Calculated properties

When ordered Hf0.5Zr1.25Ti0.25CN [C2/m, monoclinic] is calculated with HSE06 (remark: doubtful: it includes the strain energy of another functional's geometry), the E_mix (ref. HfTi3C2N2 and HfZr3C2N2, both R-3m) is 26.20 meV atom⁻¹.